First-principles data

## Ga2SiSe (I-42d), (110) surface, 8.0 Å film
optPBE-vdW results
remark: doubtful: it includes the strain energy of another functional's geometry
surface energy: 0.7 J/m²

## hexagonal Ag1 In3 Ir2 Y3(10-10) slab (P-62m), 19.7 Å thin film
optB88-vdW results
remark: doubtful: it includes the strain energy of another functional's geometry
surface energy: 1.4 J/m²

## triclinic ordered ReS0.5SeTe0.5 (P-1)
rVV10 results
mean electron mass: 1.39 electron masses

## HgGeF6 (R-3), neutral Li interstitial, 32-atom cell
HSE06 hybrid DFT results
computed widest gap near the Fermi level: 4.520 eV
computed gap between filled and empty levels: 0.000 eV

## rhombohedral Ir1 K1 S2(11-20) slab (R-3m), 9.3 Å thin film
HSE06 hybrid DFT results
computed smallest direct gap: 1.329 eV

## tetragonal N1 Pt1 Rh1 Sr2 (P4/mmm), P-for-N substitution (P_N), substitution level 1/6
HSE06 hybrid DFT results
density of states within about 0.4 eV of the Fermi level: 0.226 states/eV per atom

## tetragonal Ir1 Ni1 (I41/amd)
SevenNet-0 (machine-learned potential) results
shear modulus (Hill average): 52.11 GPa
Young's modulus (Hill average): 147.2 GPa
elastic constant C11: 315.8 GPa
elastic constant C12: 248.8 GPa
elastic constant C13: 268.6 GPa
elastic constant C33: 315.9 GPa

## BaMgS2 (Pnma), (100) surface, 14.3 Å film
HISS+SOC results
ionization potential: 5.9 eV

## trigonal ordered Mg0.25Cd0.25Zn0.5Te(11-20) slab (P3m1), 8.8 Å thin film
HISS results
computed smallest direct gap: 3.195 eV

## Sr2PtSn6 (P-3m1), (0001) surface, 12.0 Å film
r2SCAN+SOC results
work function: 4.3 eV

## orthorhombic Nb1 Ni1 Ta1 (Fmmm), Pd-for-Ni substitution (Pd_Ni), substitution level 1/12
BEEF-vdW results
density of states within about 0.4 eV of the Fermi level: 1.024 states/eV per atom

## Ra2AuInO4 (P4/mmm), Pb substituting for Au, 1 in 4
GGA-PBEsol results
remark: doubtful: the cell's symmetry or starting geometry may have kept it from a lower structure
computed widest gap near the Fermi level: 0.521 eV
computed gap between filled and empty levels: 0.000 eV

## hexagonal Al5 Mo1 (P6322), Sb-for-Al substitution (Sb_Al) (site 1 of 3), substitution level 1/30
HSE06 hybrid DFT results
density of states within about 0.4 eV of the Fermi level: 0.184 states/eV per atom

## tetragonal Pd1 Rh4 V5 (P4/mmm)
DFT-LDA results
remark: doubtful: it includes the strain energy of another functional's geometry
energy of formation: -0.3 eV per atom

## hexagonal As2 Au1 Hf6(10-10) slab (P-62m), 6.4 Å thin film
r2SCAN meta-GGA results
surface energy: 1.8 J/m²

## Sr2Pd (I4/mcm)
PET-MAD-S 1.6 (machine-learned potential) results
energy of formation: -0.4 eV per atom